Calculations on Bi on Ge's site next to S on Ge's site in diamond-cubic Ge in Fd-3m (net spin 1 μB at charge 0 and 0 μB at charge -1) with HISS (remark: it has rearranged away from the named sites; one charge is never the lowest (negative U); such values missed their lab check) yield a lattice relaxation energy in charge state 0, starting from the relaxed structure of charge state -1 of 0.37 eV, a Huang–Rhys factor in charge state 0, starting from the geometry of charge state -1 of 40, an effective phonon energy ħΩ in charge state 0, along the 0/-1 configuration coordinate of 9 meV, an effective phonon energy ħΩ in charge state -1, along the 0/-1 configuration coordinate of 13 meV and an emission FWHM at 0 K for hole capture in charge state -1 of 0.14 eV.

With DFT-HSE06, we obtain for Se on N's site in wurtzite AlN in P63mc (net spin 0 μB at charge +1 and 1 μB at charge 0) (remark: from an extrapolated curve; such values missed their lab check) a lattice relaxation energy in charge state 0, starting from the relaxed structure of charge state +1 of 1.23 eV and a Huang–Rhys factor in charge state 0, starting from the geometry of charge state +1 of 23.